gaseous CH2=NH, name: methanimine by binary-encounter-Bethe (BEB) theory on G0W0 levels//ωB97X-D3(BJ) (remark: this method missed its lab check) → peak electron-impact TICS 4.87 Å²
the aqueous cleavage of the Si-Si bond of SiH2(NH2)-SiH3 (a cluster model of silicon-rich nitride) by HF2⁻, 3 further explicit waters, etchant at 1 mol/L, associative path by r2SCAN-D4/SMD//B3LYP-D4 (remark: this method missed its lab check; the change with temperature is unreliable) → log10 of the pseudo-first-order Eyring rate constant per bond in s⁻¹ at 80 °C and 1 mol/L etchant 6.1
near-interface V_O, monoclinic HfO2(001) on amorphous SiO2, 5.9 Å into the monoclinic HfO2 from interface 2, total charge +1, reaction: H in the O vacancy → the vacancy + H on a nearby anion by HISS (remark: one path at one site in one model; the end is hardly a minimum; the products have a lower arrangement; not checked against measurements) → reverse barrier 0.03 eV, total-energy change from initial to final state 3.36 eV
amorphous phase of In-Ga-Zn-O with 3:1:1 cation stoichiometry, In atom (with a share of the trapped electrons; neighbours O at 2.12, 2.17 and 2.33 Å; nearest metal Zn at 2.62 Å; 2.9 Å from the defect) at interstitial H (charge -1; as a hydroxyl; nearest metals Zn at 2.5 Å, Ga at 2.7 Å, In at 2.7 Å, Zn at 2.7 Å and In at 2.9 Å) by r2SCAN ΔSCF (remark: not checked against measurements; a learned potential made the glass; it may ionize in a larger cell; metals trap two of the electrons, and in HSE06 such forms are almost never as stable as charge +1; without the cell's charged background, about 0.2 eV higher per unit of positive charge) → ΔEB(In 3d) with respect to the pristine-film In average -0.58 eV
the reaction Ru(EtCp)2* → Ru(cyclo[C(CH2CH2)CHCHCHCH])(EtCp)* + H* on Al/Ru-terminated RuAl(110) by harmonic transition-state theory on optB88-vdW//rev-vdW-DF2 (remark: the same calculation in rev-vdW-DF2 missed its lab check on barriers; an adsorbate's ring lies on the surface, and has nearly left its metal) → log10 of the backward rate constant in site⁻¹ s⁻¹ at 300 °C and unit coverages -4.2
uncovered (111) face of rhodium, band of the in-plane vibration of H bonded to three Rh (the higher in wavenumber of 2 such; one mode per cell) at the reacting site after the step N2H4 → NHNH2* + H* (N2H4 dissociates at a bond to H), cell area 1.0 nm² by r2SCAN+rVV10 (remark: not checked against measurements; the product may have lower forms) → per-cell infrared absorption intensity for light polarized normal to the surface 0.0 km/mol
reaction O2* → 2 O* on Ru(10-15) precovered with 2.2 tmm per nm², 1.35 nm² cell, tmm: trimethylenemethane by RPBE//rev-vdW-DF2 (remark: counts from the reactant's rearranged layer; the search may have missed a lower arrangement of the layer; any barrier to entering the layer is left out; no saddle was found on the path) → apparent barrier along the proposed path, referenced to the gas-phase reactant -2.35 eV
Se-doped 4H-SiC (P6₃mc, 3.0×10²¹ cm⁻³, 6.25% of Si sites substituted), ordered array of neutral impurities on quasi-cubic (k) sites, 4 nearest-neighbor C, pure host's r2SCAN lattice, local symmetry C1h, spin-orbit coupling neglected by LAK on r2SCAN geometries (remark: not checked against measurements; another form is close in energy, and other methods may prefer it) → EV(doped) − EV(undoped) with the host cores aligned -0.038 eV, spectral weight retained by the valence band edge 86 %, Se contribution to the valence band maximum 3.8 %
Si_Se defect in a free-standing 1T-SnSe2 monolayer by dielectric-dependent range-separated hybrid r2SCAN (remark: the same atoms are lower as another defect; such values missed their lab check) → ε(2+/+) − Ev 0.99 eV, Ec − ε(2+/+) 1.37 eV, position of the +2/+1 defect transition level relative to E_vac -6.05 eV, ε(+/0) − Ev 1.17 eV, Ec − ε(+/0) 1.19 eV, position of the +1/0 defect transition level relative to E_vac -5.88 eV
a-GaZnO (Ga:Zn = 1:1), Ga atom (bonded to 4 O; 3.80 Å from the defect) at interstitial H (charge -1; as a hydroxyl; nearest metals Zn at 2.4 Å, Zn at 2.5 Å, Ga at 2.6 Å, Ga at 2.7 Å and Zn at 2.7 Å) by HSE06 on r2SCAN geometries (remark: such values missed their lab check; a learned potential made the glass; metals trap two of the electrons; includes a lasting rearrangement of the glass; the sign means little, as η is near 1) → NQCC C_Q for Ga-71 -18.0 MHz
(0001)-oriented β-Si3N4 covered by NH2 and NH species at respective areal densities of 6.0 and 6.0 per nm², etch step (*N)2(*NH)SiF + HF(g) + H2O(g) → (*N)2SiF2···*NH2 + H2O(g) (HF adding across the Si-N back bond (to *NH), with H2O as the proton's relay; biaxially strained by +4%), 1.62 nm² surface cell by r2SCAN+rVV10 (remark: the saddle covers only part of the step) → ZPE(TS) − ZPE(adsorbed reactant) -0.08 eV
hafnium(IV) oxide (space group #29), H_{i}-Ti_{Hf} associate, charge -2, C1 symmetry, local vibrational mode: the 3rd highest of 3 by HSE06 at r2SCAN's lattice → harmonic frequency 1119 1/cm